Compound & Space group & Case & Theory & Remark & Result \\
\hline
CCN* → CN* + C* on Al/Ir-terminated IrAl(110) & - & - & RPBE//rev-vdW-DF2 & the surface itself rearranges & forward activation barrier from the adsorbed reactant 1.48 eV \\
previously adsorbate-free (100) face of MgO loaded with 17.0 HF per square nanometer & - & reaction HF(g) → HF(surface, split or whole), surface area of 1.41 nm² per cell & RPBE//r²SCAN+rVV10 & not checked against measurements; a rebuilt layer, which a real surface needn't reach & avg. reaction energy, zero to current coverage -1.26 eV; mean energy change of the reaction on going from 11.4 nm⁻² to this coverage -1.10 eV \\
pyrrole adsorbed on hydroxylated anatase TiO2(001), with 4.7 terminal OH per nm² & - & adsorbed without dissociation, 0.78/nm² & r²SCAN+rVV10 & the real surface's reconstruction is left out & E$_{def}$(surface) 0.50 eV; adsorbate distortion energy 0.05 eV; interaction energy (E$_{int}$) of the distorted fragments, adsorbate and surface -1.27 eV; ΔE$_c$,nl on adsorption (nonlocal dispersion term) -0.36 eV \\
first transition state in the aqueous cleavage of the In-O bond of In(OH)2(H2O)-OIn(OH)2(H2O) (a cluster model of In2O3) by two HF & - & 3 further explicit waters, etchant at 1 mol/L, its parts already together, a path on which the metal first binds the new group; at this point: In-F forms and H transfer & ωB97M-V/SMD//B3LYP-D4 & - & In-O Wiberg bond order (bond to the leaving group) 0.39; charge of the central In in Knizia's intrinsic atomic orbital scheme 1.63 e; q$_{IAO}$(leaving O) -0.90 e; Wiberg bond index of the forming In–F bond 0.11 \\
Mg-doped m-ZrO$_2$ (P21/c), 6.25 cat% Mg, with 3.12% compensating O vacancies & - & on a (111) polar-phase template at +2% epitaxial strain, in its own energetically favored orientation, one Zr$_{30}$Mg$_2$O$_{62}$ quasirandom configuration & DFT-PBEsol & not checked against measurements & calculated band gap (counting any defect levels) 3.60 eV \\
zinc-blende Si$_{0.5}$Ge$_{0.5}$ & - & Cu$_\text{Si}$, an ordered alloy, charge -2, spin 1/2, about Cs symmetry, nucleus: Ge with 4 Si at 2.40 to 2.41 Å, 3.99 Å from the atom with the most spin, mean of 2 alike & r²SCAN on HSE06 geometries & the isotropic part lacks core polarization & isotropic ⁷³Ge hyperfine constant -9.25 MHz; b(⁷³Ge) (hyperfine tensor with A∥ = a + 2b) -1.59 MHz \\
bare C54-TiSi2(001) & - & O atom (in O4Ru; bonded to Ru, and to Si and Ti of the surface; one of 4 alike) of reacted RuO4 (split into O3Ru (on Si and Ti) and O (on Si and Ti)), coverage 0.64 per nm² & RPBE ΔSCF on r²SCAN+rVV10 geometries & its lab check passed, but had no case like this; the thin slab distorts; the surface is metastable, as it has a lower form; other products may be lower & O 1s core-electron binding energy (CEBE) from E$_F$ on a scale anchored to one measured line 530.49 eV \\
gallium arsenide (GaAs) & F$\bar{4}$3m, cubic & intrinsic stacking fault on (111), 3% compressive strain normal to the plane, including the work done against the constant normal stress, periodic repeat of 44 Å & TASK on r²SCAN geometries & not checked against measurements; a shift away from the gap comes only from the repetition & calculated band gap reduction 0.114 eV; valence band maximum relative to that of the perfect crystal -0.010 eV; conduction band offset relative to the perfect crystal (positive upward) -0.124 eV \\
a Si dangling bond (backed by three Si) near the interface of SiO2 on Si0.75Ge0.25(001) strained to Si & - & 0.8 Å into the Si0.75Ge0.25 from interface 2, total charge 0, reaction: Si• + HF → Si-F + H & LC-ωPBE + transition-state theory with a kT/h prefactor & one path at one site in one model; the released atom ends up bonded, not free; not checked against measurements & log10(k$_{forward}$ [s⁻¹]), ZPE included, at 125 °C -1.1; log10(k$_{forward}$ [s⁻¹]), ZPE included, at 400 °C 4.9 \\
Br-atom loss on electron ionization of gaseous GeBr$_3$ (products: GeBr$_2$⁺ + Br + 2 e⁻) & - & - & CCSD(T)//ωB97X-D3(BJ) & not checked against measurements & thermochemical threshold at 0 K 11.08 eV \\
H-Si(110) surface with each top Si atom singly terminated & - & etch step (*Si)(*SiH)2SiH + NH3(g) → (*SiH)2SiH(NH2) + *SiH (NH3 breaking the Si-Si back bond), simulation cell of 1.25 nm² & HSE06-D3(BJ)//r²SCAN+rVV10 with a CCSD(T) cluster correction & r2SCAN+rVV10 missed its lab check on barriers & energy barrier from the adsorbed reactants to the transition state 1.35 eV; barrier height relative to the separated reactants 1.22 eV; reverse barrier height 0.97 eV; ΔE‡_overall (maximum of E$_j$ − E$_i$ with state j after state i) 1.35 eV \\
[1$\bar{1}$00]-tilt symmetric grain boundary on (11$\bar{2}$2) in hcp-Zr & - & - & r²SCAN + Landauer transport & this method missed its lab check; a lower structure may exist & RA product 3.42 fΩ m²; ⟨R⟩, average electron reflection probability 63.8 %; specific Landauer conductance (per unit area) 0.1866 ×10¹⁵ S/m² \\
dissociation of adsorbed SiCl2CH3 into adsorbed SiClCH3 and Cl on the Co/Si-terminated CoSi(100) surface & - & - & harmonic transition-state theory on r²SCAN+rVV10//rev-vdW-DF2 & the same calculation in rev-vdW-DF2 missed its lab check on barriers; the slab's lower magnetic state isn't used & log10 of the forward rate constant in s⁻¹ at 200 °C 11.9; log10 of the forward rate constant in s⁻¹ at 300 °C 12.1; log10 of the forward rate constant in s⁻¹ at 400 °C 12.3; lg(k$_{rev}$/s⁻¹) at 300 °C, site-normalised, unit coverages 11.2 \\
a free-standing (101) film of 7 cation layers cut from rutile (P42/mnm) GeO2 & - & bare & r²SCAN+rVV10 & the same calculation in HSE06 missed its lab check; the k-mesh can miss a band edge & ionization energy (IE) from the bulk VBM to the mean vacuum level of the two faces 7.75 eV \\
electron-impact fragmentation of SiHBr$_2$I gas into the cation SiBr$_2$I⁺ and the atomic anion H⁻ & - & - & r²SCAN-D4//ωB97X-D3(BJ) & not checked against measurements & thermochemical threshold at 0 K 10.32 eV \\
hexagonal wurtzite AlN with a cation-site Ca fraction of 4.17% and an anion-site O fraction of 4.17% & - & zero stress, one Al$_{46}$Ca$_2$N$_{46}$O$_2$ special quasirandom structure (SQS), single-domain & DFT (LDA) & not checked against measurements & e33 piezoelectric coefficient 1.75 C/m2; e31 piezoelectric coefficient -0.68 C/m2; e15 piezoelectric coefficient -0.38 C/m2; effective thin-film piezoelectric coefficient e$_{31}$,f -1.29 C/m2 \\
amorphous SiO$_2$ with 4.1 OH groups per square nanometer & - & reaction O-H* + O-Hf(NEtMe)3* → (O)2Hf(NEtMe)2* + HNEtMe (later ligand exchange; following O-H* + Hf(NEtMe)4 → O-Hf(NEtMe)3* + HNEtMe; the grafted Hf is bonded to one O of the surface), A = 1.45 nm² per surface cell & r²SCAN+rVV10 & one patch of a glass that a learned potential made & TS distance between the H and N atoms that become bonded 1.28 angstrom; TS distance between the Hf and O atoms that become bonded 3.16 angstrom; TS bond length of the O–H bond that is cleaved 1.20 angstrom; TS bond length of the Hf–N bond that is cleaved 2.14 angstrom; lower bound on the TS imaginary frequency 569 1/cm \\
neutral loss of NSi$_2$H$_6$ on electron ionization of gaseous SnCl$_3$(NSi$_2$H$_6$) (products: SnCl$_3$⁺ + NSi$_2$H$_6$ + 2 e⁻) & - & - & r²SCAN-D4//ωB97X-D3(BJ) & not checked against measurements & thermochemical threshold at 0 K 11.77 eV \\
monoclinic zirconium dioxide & P2$_1$/c, monoclinic & Cr$_\text{Zr}$, spin state with total moment 3 μB for defect charge -1 and 4 μB for defect charge -2 & HISS & such values missed their lab check & vertical optical ionization energy, electron to the conduction band, initial charge state -2 3.52 eV \\
an isolated pair of neutral B and P atoms & - & lowest electronic state found, spin-unrestricted & scalar-relativistic r²SCAN & - & ⟨S²⟩ value at R = 1.3 Å 0.04; ⟨S²⟩ value at R = 1.4 Å 0.07; ⟨S²⟩ value at R = 1.5 Å 2.01 \\
elementary step CCHCHCO* + * → CHCHC* + CO* on Ru(10$\bar{1}$1) & - & - & r²SCAN+rVV10//rev-vdW-DF2 & not checked against measurements & ΔE$_r$ (each adsorbed species calculated separately) -0.46 eV \\
InGaZnO$_4$ in the amorphous state & - & In atom (with a share of the trapped electrons; neighbours O at 2.12, 2.23, 2.25, 2.29 and 2.40 Å; nearest metal Ga at 2.90 Å; 2.04 Å from the defect) at an O vacancy (charge 0; the missing O was bonded to 2 In, 1 Ga and 1 Zn; nearest metals Ga at 1.4 Å, In at 2.0 Å, Zn at 2.5 Å, In at 2.7 Å and Zn at 3.2 Å) & DFT (r2SCAN) & such values missed their lab check, which had only other elements; a learned potential made the glass & ¹¹⁵In C_Q 143 MHz; η (EFG) 0.86 \\
SiF(NH$_2$)$_2$(NHSiH$_3$) + H$_3$PO$_4$ → SiH$_3$(NH$_2$) + SiF(NH$_2$)$_2$(OP(O)(OH)$_2$) in aqueous solution & - & undissociated species, c = 1 mol/L, pure H2O as implicit solvent only & ωB97M-V/SMD//B3LYP-D4 & checked against only a few measurements & ΔG at 25 °C -40.1 kJ mol⁻¹; electronic reaction energy ΔE -51.4 kJ mol⁻¹ \\
dissociation of gaseous TiCl$_4$(NH$_3$)⁺ into TiCl$_3$(NH$_3$) and Cl⁺ & - & - & ωB97M-V//ωB97X-D3(BJ) & not checked against measurements & dissociation energy at 0 K 6.10 eV \\
bare β-Si$_3$N$_4$(0001) & - & reaction Hf(NMe2)4 → Hf(NMe2)3* + NMe2* (dissociative adsorption), A = 1.50 nm² per surface cell & r²SCAN+rVV10 & not checked against measurements; other bonds change too & reaction energy ΔE, separated reactants → product -6.03 eV \\
polar orthorhombic (Pca21) ZrO2 with Ga on 12.5% of the cation sites and F on 6.25% of the anion sites & - & stress-free, one quasi-random Zr28Ga4O60F4 cell, uniform polarization reversal with oxygen crossing the cation planes, through Pbcm & DFT (r2SCAN) & the same calculation in r2SCAN+rVV10 missed its lab check; real films switch at far lower fields & theoretical intrinsic coercivity from the steepest slope of the polarization-reversal path, forward 12.5 MV/cm; backward intrinsic coercive field (maximum-slope estimate from the switching path) 13.2 MV/cm \\
Al,Ce-codoped t-Hf$_{0.5}$Zr$_{0.5}$O$_2$ (P42/nmc) with 6.25% Al and 3.12% Ce on the cation sublattice and 1.56% of O sites vacant for charge compensation & - & fully relaxed, single Zr$_{15}$Hf$_{14}$Al$_2$CeO$_{63}$ SQS & r²SCAN+rVV10 & the tetragonal cell is distorted, and is tetragonal only on average; the cell is held, and may deform if free & effective IR-active phonon frequency 240 1/cm \\
ruthenium monosilicide (RuSi) & Pm$\bar{3}$m, cubic & Ti$_\text{Si}$ & LAK + defect scattering theory & not checked against measurements & dilute-limit defect resistivity per at.% 10.2 μΩ cm per at.% \\
aqueous-phase hydrolysis of the Si-N linkage by H$_3$O⁺ in the Si(NH$_2$)$_3$-NHSi(CH$_3$)$_3$ cluster representing SiCN & - & microsolvated by 3 extra waters, 1 mol/L etchant, associative route & B3LYP-D4/C-PCM & this method missed its lab check; probably overstates the barrier, as another protonated group would leave first; ωB97M-V's Si-N barriers are far below those from measured etch rates & Gibbs free energy increase at 25 °C between the two points that define the ωB97M-V barrier 48.6 kJ mol⁻¹ \\
SiMe3Cl adsorbed on bare β-Ga2O3(010) & - & adsorbed without dissociation, 0.73/nm² & r²SCAN+rVV10 & not checked against measurements; the surface is metastable, as it has a lower form; at best metastable, as a reacted form is lower in r2SCAN+rVV10 & adsorption energy, defined as E(adsorbate/surface) − E(surface) − E(free adsorbate) -1.16 eV \\
inward diffusion of N at the Ni/Si-terminated NiSi(111) surface & - & axes b < a < c, the most weakly bound atom of an adsorbed layer of 5.2 N atoms/nm² (4 per cell), with the others left on the surface, from its most stable site on the surface to that up to 2.15 Å deep & RPBE + harmonic transition-state theory on rescaled rev-vdW-DF2 geometries and vibrations & not checked against measurements; the layer reconstructs the surface, and other reconstructions may be lower & common logarithm of the first-order rate constant (s⁻¹) at 200 °C -7.9; common logarithm of the first-order rate constant (s⁻¹) at 300 °C -4.2; common logarithm of the first-order rate constant (s⁻¹) at 400 °C -1.7 \\
(Si, Sn) co-doped monoclinic HfO$_2$ (P21/c) with 3.12% Si and 3.12% Sn on the cation sites & - & fully relaxed, single Hf$_{30}$SiSnO$_{64}$ SQS & hybrid DFT (HSE06) & - & ε$_r$^S (static, mean) 16.9; smallest eigenvalue of the static ε$_r$ tensor at zero strain change 14.3; intermediate principal static κ at fixed strain 17.1; highest principal static k value at fixed strain 19.3 \\